DFT results

Q: What does r²SCAN give for a Si dangling bond (backed by three N) with P in place of the Si near the interface of SiO2 on Si3N4 (model 2) (2.3 Å into the a-Si3N4 from interface 1) (remark: one site in one model; a metastable level in HSE06; the glass itself may hold the carrier; its depth differs with its charge; the same calculation in HSE06 missed its lab check)?
A: The ε(0/-1) − E_VBM, a-Si3N4 is 2.66 eV.

Q: What does TASK give for V_N defect in the interface region of a-Al2O3 on a-Si3N4 (at a depth of 3.1 Å in amorphous Si3N4 from interface 2, 3-fold coordinated by Si) (remark: one site in one model; one charge is only metastable; the glass itself may hold the carrier; not converged with the cell's size; the same calculation in HSE06 missed its lab check)?
A: The ε(+3/+1) − E_VBM, a-Si3N4 is -0.27 eV.